PaAsS₄ in C2 by r2SCAN+rVV10 => formation energy per atom -1.03 eV atom⁻¹
Rb₄CuHg₃F₁₂ in I4/mmm by r2SCAN+U => formation energy per atom -2.22 eV atom⁻¹
SrGa₂Br₈ in C2/m by r2SCAN+rVV10 => formation energy per atom -1.32 eV atom⁻¹
κ-sodium disilicate by r2SCAN meta-GGA => formation energy per atom -2.73 eV atom⁻¹; vs experimental value: Na2Si2O5 (phase not stated): formation enthalpy = -2398 kJ/mol (298 K)
CaCoGeO₄ in Pnma by r2SCAN+U => formation energy per atom -2.24 eV atom⁻¹
Sr2ScTeO6 in R-3 by r2SCAN meta-GGA => formation energy per atom -2.66 eV atom⁻¹
K₂U₂SnTe₆ in C2/m by r2SCAN+rVV10 => formation energy per atom -0.98 eV atom⁻¹
Li₂HgGa₂Br₆ in P1̄ by r2SCAN+rVV10 => formation energy per atom -1.00 eV atom⁻¹
Rb₂BaNp₂O₇ in I4/mmm by r2SCAN+U => formation energy per atom -2.97 eV atom⁻¹
LaFeP2 in P4/nmm by r2SCAN meta-GGA => formation energy per atom -0.98 eV atom⁻¹
thallium hexachloroosmate in C2/m by r2SCAN+rVV10 => formation energy per atom -0.98 eV atom⁻¹
InSn₂VCl₈ in P1̄ by r2SCAN+U+rVV10 => formation energy per atom -1.21 eV atom⁻¹
KN₂SO₂F₅ in P2₁/m by r2SCAN+rVV10 => formation energy per atom -1.30 eV atom⁻¹
Tl₂Ti(BO₃)₂ in R3̄m by r2SCAN+rVV10 => formation energy per atom -2.35 eV atom⁻¹
Rb₂MnCl₆ in Fm3̄m by r2SCAN+U+rVV10 => formation energy per atom -1.67 eV atom⁻¹
Na₄TcO₅ in P1̄ by r2SCAN meta-GGA => formation energy per atom -1.77 eV atom⁻¹
RbCuHfTe2Se in Cmcm by r2SCAN+rVV10 => formation energy per atom -1.03 eV atom⁻¹
Nb12Zn3Sn in Pmmm by r2SCAN meta-GGA => formation energy per atom -0.06 eV atom⁻¹
TiNi₂ in I4/mmm by r2SCAN meta-GGA => formation energy per atom -0.38 eV atom⁻¹
Hf3Se4 in C2/m by r2SCAN meta-GGA => formation energy per atom -1.35 eV atom⁻¹
Y3Bi2P in P-3m1 by r2SCAN+rVV10 => formation energy per atom -1.34 eV atom⁻¹
C₁₅H₁₇Cl₂NO in Cc by r2SCAN+rVV10 => formation energy per atom -0.10 eV atom⁻¹
PdPt₂Te₄ in C2/m by r2SCAN meta-GGA => formation energy per atom -0.34 eV atom⁻¹
La₂PdPt₆B in R3̄m by r2SCAN meta-GGA => formation energy per atom -0.86 eV atom⁻¹
CaPd₂Si₂ in P4/nmm by r2SCAN meta-GGA => formation energy per atom -0.77 eV atom⁻¹
RbSnF₃ in Pmmn by r2SCAN+rVV10 => formation energy per atom -2.73 eV atom⁻¹
BaZn(SO4)2 in P-3 by r2SCAN meta-GGA => formation energy per atom -2.00 eV atom⁻¹
IrO(Se₂O₅)(SeO₃) in Cc by r2SCAN+rVV10 => formation energy per atom -0.64 eV atom⁻¹
Ca2Mg3Ga4 in Cmce by r2SCAN meta-GGA => formation energy per atom -0.32 eV atom⁻¹
CdCr₂SeS₃ in Imm2 by r2SCAN meta-GGA => formation energy per atom -0.96 eV atom⁻¹
PbLuCuSeS₂ in Cmcm by r2SCAN meta-GGA => formation energy per atom -1.22 eV atom⁻¹
Mg₄Ag₂In₃ in P1̄ by r2SCAN meta-GGA => formation energy per atom -0.11 eV atom⁻¹